According to HSE, LuAlB2O6 (R-3, rhombohedral) has a calculated Eg^dir of 7.888 eV.
At the PET-MAD-S 1.6 (machine-learned potential) level, ordered Sr2Zn0.5Cd0.5 (Cmmm, orthorhombic) shows a θD^el of 176.5 K.
According to PET-MAD-S 1.6 (machine-learned potential), GaAl6N3As4 (R3m, rhombohedral) (remark: without LO-TO splitting) has a top zone-centre optical mode of 723 cm-1.
According to rev-vdW-DF2, CdPb3Se2STe (Cm) has a volume per atom of 32.4 Å3/atom.